compound; space group; method; bulk modulus [GPa]
CsKSb; Pnma; r2SCAN+rVV10; 14
CuMgS2; #160; r2SCAN meta-GGA; 69